Computed values

Q: What does PET-OMat-S (machine-learned potential) give for Si in C2/m (+1% uniaxial strain along [100])?
A: The energy relative to the unstrained cell is 0.782 meV/atom and the uniaxial stress, positive in tension is 1.186 GPa.

Q: What does DFT (LDA) give for MgZn₃S₃Se in No. 38 (-2% biaxial strain parallel to (001))?
A: The energy relative to the unstrained cell is 4.379 meV/atom and the mean in-plane stress, positive in tension is -1.748 GPa.

Q: What does PET-MAD-S 1.6 (machine-learned potential) give for zinc oxide (ZnO) (-0.8% biaxial strain parallel to (101̄0))?
A: The energy relative to the unstrained cell is 0.796 meV/atom and the mean in-plane stress, positive in tension is -1.394 GPa.

Task: estimate the DFT (r2SCAN) result for Cd₂Zn₃S₂Se₃ in No. 160 (under biaxial strain of +2% in the (112̄0) plane, other dimensions fixed).
Answer: energy relative to the unstrained cell 8.361 meV/atom and mean in-plane stress, positive in tension 2.699 GPa

Task: estimate the r2SCAN+D3(BJ) result for arsenic triselenide (As₂Se₃) in No. 166 (+1.2% biaxial strain parallel to (0001)).
Answer: energy relative to the unstrained cell 2.548 meV/atom and mean in-plane stress, positive in tension 1.494 GPa

Task: estimate the DFT (r2SCAN) result for CsLiCu₂Br₄ in No. 23 (-0.5% [100] uniaxial strain).
Answer: energy relative to the unstrained cell 0.038 meV/atom and uniaxial stress, positive in tension -0.074 GPa

Task: estimate the DFT-PBEsol result for Mg3ZnO4 in Pmmm (-3% uniaxial strain along [010], other dimensions held).
Answer: energy relative to the unstrained cell 9.158 meV/atom and uniaxial stress, positive in tension -10.22 GPa

Task: estimate the DFT-PBEsol result for aluminum arsenate (AlAsO₄) in No. 82 (under biaxial strain of +3% in the (001) plane, other dimensions fixed).
Answer: energy relative to the unstrained cell 3.895 meV/atom and mean in-plane stress, positive in tension 1.264 GPa

Q: What does WC give for B₂NP in No. 115 (+1% biaxial strain parallel to (001))?
A: The energy relative to the unstrained cell is 2.632 meV/atom and the mean in-plane stress, positive in tension is 4.811 GPa.

Q: What does SevenNet-0 (machine-learned potential) give for YbCo₂ in No. 227 (+1% biaxial strain parallel to (001))?
A: The energy relative to the unstrained cell is 0.070 meV/atom and the mean in-plane stress, positive in tension is 0.125 GPa.

Q: What does DFT-PBEsol give for SrCaZrPbO₆ in No. 146 (+0.8% [11̄00] uniaxial strain)?
A: The energy relative to the unstrained cell is 0.477 meV/atom and the uniaxial stress, positive in tension is 1.375 GPa.

Task: estimate the PET-MAD-S 1.6 (machine-learned potential) result for zinc selenide (ZnSe) (+3% [111] uniaxial strain).
Answer: energy relative to the unstrained cell 5.783 meV/atom and uniaxial stress, positive in tension 2.814 GPa